First-principles data

formula & case & functional & remark & result \\
\hline
N_Se in a puckered SnSe single layer without substrate & - & hybrid DFT (HSE06) & such sites, shapes and spins missed their lab check & total spin magnetization for charge state +1 0.0 μ_B; distance from N to the nearest Sn atom, charge state q = +1 2.16 angstrom; Bader charge of the N atom in charge state +1 -1.62 e; total spin magnetization for charge state 0 1 μ_B; distance from N to the nearest Sn atom, charge state q = 0 2.05 angstrom; Bader charge of the N atom in charge state 0 -1.55 e \\
reactant-side complex on the gas-phase abstraction pathway from RhCl3 + H to RhCl2 + HCl & total electron spin 1/2 & ωB97X-D3(BJ) & - & Rh···H separation in the additional bonding contact between the reactants 1.48 angstrom; Mayer bond order of the additional Rh–H bond between the two reactants 0.91; sum of Hirshfeld charges on the atoms of the first reactant -0.03 e; N$_α$ − N$_β$ on the first reactant fragment 1.02 \\